Co1 P1 Sc1(0 1 0) (No. 62), 3.7 Å thick | HISS | IP: 3.68 eV
B-Ta2O5 (C2/c), (001) surface, 8.0 Å film | rMGGAC | IP: 8.76 eV